Calculated properties

formula	symmetry	system	method	remark	result
BaMnP2Se8 (10-10) surface	P-3, No. 147	5.3 Å slab	GGA-PBEsol	-	highest spin moment of any atom 3.490 μB
Mg4ZnNi3O8	P-6m2, No. 187	-	HSE	-	highest spin moment of any atom 1.736 μB
Cr4AgZnSe8	I-4m2	-	HISS	-	highest spin moment of any atom 3.188 μB
Cs2ReFBr5 (100) surface	I4mm, No. 107	11.2 Å slab	GGA-PBEsol	not the ground state	highest spin moment of any atom 1.512 μB
Eu2CN2Cl2	C2/m, No. 12	-	GGA-PBEsol	-	highest spin moment of any atom 6.772 μB
K2H2VOF5	C2/c	-	r2SCAN+D3(BJ)	-	highest spin moment of any atom 1.620 μB
CsSnSb	P3m1, No. 156	selenium substitutional on antimony, 1 in every 9 substituted	PBE0	-	highest spin moment of any atom 0.076 μB
CeSeH	P6_3/mmc, No. 194	-	HSE	-	highest spin moment of any atom 0.912 μB
AgMnBr3 (110) surface	C2/m, No. 12	11.5 Å slab	r²SCAN	doubtful: the result may have an error that comes from the set-up or the analysis	highest spin moment of any atom 4.609 μB
LiFeAl2O6 (010) surface	C2/m, No. 12	16.8 Å slab	HISS	not the ground state	highest spin moment of any atom 2.963 μB
3R-YCuO2	-	germanium substitutional on copper, 1 in every 7 substituted	GGA-PBEsol	doubtful: the result may have an error that comes from the set-up or the analysis	highest spin moment of any atom 0.109 μB
CaV2O5	Pmmn, No. 59	-	r2SCAN+rVV10	not the ground state	highest spin moment of any atom 0.778 μB
V2Cr2GaSe8 (110) surface	Imm2, No. 44	10.1 Å slab	HSE	-	highest spin moment of any atom 3.099 μB
LaMoO4	I4_1/amd, No. 141	-	GGA-PBEsol	-	highest spin moment of any atom 0.437 μB
AuCoF6	P-1, No. 2	-	PBEsol+SOC	-	highest spin moment of any atom 2.952 μB; magnitude of the largest atomic orbital magnetic moment 0.095 μB
Pt4Ni	I4/m	neutral O interstitial, 30-atom cell	HISS	-	highest spin moment of any atom 1.503 μB
Zr2FePd9	P4/mmm, No. 123	neutral carbon in an interstitial position, 24-atom simulation cell	r²SCAN	doubtful: the result may have an error that comes from the set-up or the analysis	highest spin moment of any atom 3.144 μB
VPd2Zn (110) surface	P4/mmm, No. 123	7.7 Å slab	LDA	doubtful: the result may owe much to the strain of another method's geometry	highest spin moment of any atom 1.770 μB
BaLaNiRuO6	I-4	(100) surface, 8.3 Å film	r²SCAN	-	highest spin moment of any atom 1.737 μB
KFeAgF6	C2, No. 5	-	LDA	-	highest spin moment of any atom 4.149 μB
Rb2CrH5	P4/mmm, No. 123	-	r²SCAN	not the ground state	highest spin moment of any atom 2.354 μB
TiCr2Te5S	Cm, No. 8	-	HISS	-	highest spin moment of any atom 3.405 μB
K2OsBr6 (110) surface	C2/m, No. 12	5.9 Å slab	mBEEF	-	highest spin moment of any atom 1.577 μB
β-BeH2O2	-	arsenic substitutional on oxygen (site 2 of 2), 1 in every 16 substituted	HISS	doubtful: the result may have an error that comes from the set-up or the analysis	highest spin moment of any atom 0.092 μB
Rb2VCl3F (100) surface	Immm, No. 71	8.4 Å slab	AM05	not the ground state	highest spin moment of any atom 2.781 μB
LiMnPO5	P-1, No. 2	-	LDA+U	-	highest spin moment of any atom 2.780 μB
Mg11CrSi12O36	Imm2, No. 44	-	LDA+U	-	highest spin moment of any atom 3.676 μB
BaCe2ZnS5	I4/mcm	-	GGA-PBEsol	-	highest spin moment of any atom 0.892 μB
NpOI	P4/nmm, No. 129	free-standing 2D crystal, 3-layer slab	sX-LDA	-	highest spin moment of any atom 3.991 μB
LiNbO3-type LiUO3 (11-20) surface	-	10.8 Å slab	TASK	-	highest spin moment of any atom 1.165 μB
MgMnSi (100) surface	P4/nmm, No. 129	7.6 Å slab	HSE	doubtful: the result may owe much to the strain of another method's geometry	highest spin moment of any atom 3.730 μB
Li2ReBr6	P-31m	sheet, 2 layers	r²SCAN	not the ground state	highest spin moment of any atom 2.205 μB